DFT results

[optB88-vdW//r²SCAN+rVV10] amorphous SiO2 surface with an OH density of 4.1 nm⁻², reaction O-H* + Ru(C6H6)(chd) → O-Ru(C6H6)(chd·H)* (Ru(C6H6)(chd) = (benzene)(1,3-cyclohexadiene)ruthenium) at a full inhibitor layer of acetic acid (bound by AcOH + OH* → C2H3O2* + H2O; 3.4 per nm²), less one molecule per cell,, slab cell with a surface area of 1.45 nm² (remark: not checked against measurements; a spectator ligand has slipped on or left its metal; one patch of a glass that a learned potential made; the slab has a lower form): final-state energy with products adsorbed, relative to reactants at infinite separation = -0.12 eV
[rev-vdW-DF2] Ru(acac)3 adsorbed on Ru(0001) precovered with 7.5 H per nm², 1.59 nm² cell, acac: acetylacetonate: shortest C–Ru bond length between adsorbate and surface = 2.21 Å, shortest O–Ru bond length between adsorbate and surface = 2.00 Å, r_max(C–C), adsorbate-internal bonds = 1.52 Å, maximum Ru-O bond length within the adsorbate = 2.11 Å, maximum C-O bond length within the adsorbate = 1.41 Å
[r2SCAN] beta-silicon nitride, N-site O, most favourable atomic arrangement for each defect charge (remark: a doubtful state; not checked against measurements): defect relaxation volume in charge state -1 at E_F = E_VBM = 1.9 Å³, defect relaxation volume in charge state -1 at E_F = E_CBM = -0.4 Å³, dE_f/dε_∥ ((001) biaxial strain, tension positive, charge state -1, E_F = E_VBM) = -123 meV/%, dE_f/dε for uniaxial stress ∥ [100] (ε > 0 in tension, q = -1, E_F = E_VBM, min. over orientations) = -77 meV/%, maximum strain derivative of the defect formation energy over orientations, uniaxial tension along [100], charge state -1, Fermi level at the VBM = 28 meV/%
[r²SCAN+rVV10] amorphous HfO2 with 6.7 OH per nm², reaction O-H* + HfCp2Cl2 → O-Hf(C5H5)2Cl* + HCl (HfCp2Cl2 = dichlorobis(cyclopentadienyl)hafnium), 1.19 nm² cell (remark: this method missed its lab check on barriers; one patch of a glass that a learned potential made): surface reaction barrier starting from the adsorbed state = 0.78 eV, E_TS − E(separated reactants) = -0.56 eV
[r²SCAN with HSE06 band edges] C (Fd-3m), interstitial Si, in the growth that favours it most, with chemical potentials relative to the elements of -0.7 eV for Si (remark: a lower state may be missing; an unsure finite-size correction; not checked against measurements): formation energy at the VBM for charge state +2 = 15.47 eV
[r²SCAN+rVV10] Mo (110), bare, reaction MoO2Cl2 → MoO2Cl* + Cl* at a full inhibitor layer of N,N-dimethylaniline (bound by PhNMe2 → C8H10N* + ½ H2; 2.0 per nm²), less one molecule per cell,, slab cell with a surface area of 1.54 nm² (remark: not checked against measurements; a lower path may exist; its electronic state is in doubt; the top may be a constrained point on the way into the layer): E_TS − E(separated reactants) = -0.88 eV
[r²SCAN on r²SCAN+rVV10 geometries] Si(100)-(2×1) with every dimer capped by one NH2 and one H, the NH2 groups aligned on one side of the row, Cl atom (bonded to Zr; one of 4 alike) of intact adsorbed ZrCl4, surface coverage 0.85 nm⁻²: ground-state partial charge on Cl from Bader analysis = -0.63 e, net Bader charge of the core-ionized chlorine atom, core-hole charge included = 0.07 e, ΔN_Bader of the adsorbate (core-hole state minus ground state, overestimates charge transfer) = 0.16, initial-state ΔBE(Cl 2p3/2) range across like atoms (max − min) = 0.29 eV
[HSE06] vacant O site in amorphous In–Ga–Zn oxide (In:Ga:Zn = 2:1:2), 161-atom supercell, sample 7, E_F at the CBM, referenced to ½O2 (remark: a learned potential made the glass; not checked against measurements; corrected for the glass's own relaxation): formation energy E^f[X^q] of the lowest-energy site, q = +2 = 1.95 eV